Simulation summary

MnBiSe$_2$Br (No. 166) was studied in r²SCAN+rVV10, where its ρ equals 6.23 g/cc, its E$_{hull}$ (compound itself excluded from the hull) equals 21 meV/atom and its E$_{coh}$ per atom equals 3.33 eV per atom.
Within r2SCAN, CsMo3Te6 (P-1) is found to have a ρ of 5.90 g/cc, an E$_{hull}$ (compound itself excluded from the hull) of 8 meV/atom, an E$_{coh}$ per atom of 3.59 eV per atom and a Fermi-level density of states of 0.11 per eV per atom.
Within r²SCAN+U+rVV10, FeAg$_2$Br$_4$ (No. 31) is found to have a ρ of 4.88 g/cc and an E$_{hull}$ (compound itself excluded from the hull) of 72 meV/atom.
Within r²SCAN+D4, Ac2SeS2 (Pnma) is found to have a ρ of 6.98 g/cc and an E$_{hull}$ (compound itself excluded from the hull) of -10 meV/atom.
VTiBaF$_7$ (No. 9) was studied in r2SCAN, where its ρ equals 4.53 g/cc and its E$_{coh}$ per atom equals 5.40 eV per atom.
AlNi$_3$TlO$_8$ (No. 166) was studied in r2SCAN, where its ρ equals 4.89 g/cc, its E$_{hull}$ (compound itself excluded from the hull) equals 29 meV/atom and its E$_{coh}$ per atom equals 4.64 eV per atom.
YTaWB6 (P6mm) was studied in PBE, where its ρ equals 9.74 g/cc, its E$_{hull}$ (compound itself excluded from the hull) equals 89 meV/atom, its E$_{coh}$ per atom equals 7.00 eV per atom and its Fermi-level density of states equals 0.24 per eV per atom.
Within r2SCAN, TcNaF$_5$ (No. 15) is found to have a ρ of 3.40 g/cc, an E$_{hull}$ (compound itself excluded from the hull) of 12 meV/atom and an E$_{coh}$ per atom of 4.31 eV per atom.
Al$_2$Pt$_2$La (No. 139) was studied in r2SCAN, where its ρ equals 9.83 g/cc, its E$_{hull}$ (compound itself excluded from the hull) equals -33 meV/atom, its E$_{coh}$ per atom equals 5.70 eV per atom and its Fermi-level density of states equals 0.62 per eV per atom.
ZnSO$_4$ (No. 20) was studied in PBE, where its ρ equals 2.90 g/cc, its E$_{hull}$ (compound itself excluded from the hull) equals 5 meV/atom and its E$_{coh}$ per atom equals 4.18 eV per atom. Experiment gives ZnSO4 (Pnma) a cohesive energy of 2389 kJ/mol, or 4.1267 eV per atom (standard enthalpy of atomisation at 298 K). Experiment gives ZnSO4 (zinkosite, Pnma) a density of 3.883 g/cm³ (298 K).
CuTeSeBr (No. 14) was studied in r²SCAN+rVV10, where its ρ equals 5.41 g/cc, its E$_{hull}$ (compound itself excluded from the hull) equals 12 meV/atom and its E$_{coh}$ per atom equals 2.96 eV per atom.
Within r2SCAN, ZnRh$_6$Mo$_2$W (No. 11) (non-spin-polarized) is found to have a ρ of 12.43 g/cc, an E$_{coh}$ per atom of 5.56 eV per atom and a Fermi-level density of states of 0.55 per eV per atom.
Within r²SCAN+U, Mo$_2$FeRbO$_8$ (No. 147) is found to have a ρ of 3.72 g/cc and an E$_{hull}$ (compound itself excluded from the hull) of -12 meV/atom.
Within r2SCAN, TaNF (No. 14) is found to have a ρ of 10.39 g/cc, an E$_{hull}$ (compound itself excluded from the hull) of 208 meV/atom, an E$_{coh}$ per atom of 6.51 eV per atom and a Fermi-level density of states of 0.34 per eV per atom.
Within r2SCAN, Ti$_3$Al$_3$Na$_4$O$_{12}$Cl (No. 218) is found to have a ρ of 2.32 g/cc, an E$_{hull}$ (compound itself excluded from the hull) of 36 meV/atom and an E$_{coh}$ per atom of 5.74 eV per atom.
Within PBE, W$_3$TiZr$_2$ (No. 63) is found to have a ρ of 11.60 g/cc, an E$_{hull}$ (compound itself excluded from the hull) of 20 meV/atom, an E$_{coh}$ per atom of 7.23 eV per atom and a Fermi-level density of states of 0.97 per eV per atom.
Hf$_2$CdCaO$_6$ (No. 31) was studied in r2SCAN, where its ρ equals 8.00 g/cc, its E$_{hull}$ (compound itself excluded from the hull) equals 11 meV/atom and its E$_{coh}$ per atom equals 6.50 eV per atom.
Within r2SCAN, Li$_7$Ge$_2$AsO$_{10}$ (No. 12) is found to have a ρ of 4.27 g/cc, an E$_{hull}$ (compound itself excluded from the hull) of 68 meV/atom and an E$_{coh}$ per atom of 4.55 eV per atom.
FeNiRbF$_7$ (No. 99) was studied in r2SCAN, where its ρ equals 3.81 g/cc, its E$_{hull}$ (compound itself excluded from the hull) equals 60 meV/atom and its E$_{coh}$ per atom equals 4.07 eV per atom.
La$_5$S$_8$I$_{15}$ (No. 1) was studied in r2SCAN, where its ρ equals 4.13 g/cc, its E$_{hull}$ (compound itself excluded from the hull) equals 18 meV/atom and its E$_{coh}$ per atom equals 3.47 eV per atom.
Au$_2$Eu (No. 191) was studied in PBE, where its ρ equals 12.36 g/cc, its E$_{hull}$ (compound itself excluded from the hull) equals 7 meV/atom, its E$_{coh}$ per atom equals 3.44 eV per atom and its Fermi-level density of states equals 0.52 per eV per atom.
Within r2SCAN, Lu2HfO5 (P-1) is found to have a ρ of 9.88 g/cc, an E$_{hull}$ (compound itself excluded from the hull) of 32 meV/atom and an E$_{coh}$ per atom of 7.48 eV per atom.
Within r2SCAN, VI$_2$ (No. 227) is found to have a ρ of 5.04 g/cc and an E$_{coh}$ per atom of 3.26 eV per atom. When VI2 (CdI2 type, P-3m1) is measured, the density is 5 g/cm³ (293 K, pyknometry). When VI2 (P-3m1) is measured, the cohesive energy is 3.4 eV per atom (heats of formation).
Within r2SCAN, AlPtRh$_4$Mn$_2$B$_2$ (No. 127) is found to have a ρ of 10.06 g/cc, an E$_{coh}$ per atom of 5.63 eV per atom and a Fermi-level density of states of 0.204 per eV per atom.